RuIn3 in P42/mnm was studied in SevenNet-0 (machine-learned potential), where its volume equals 23.2 Å³/atom.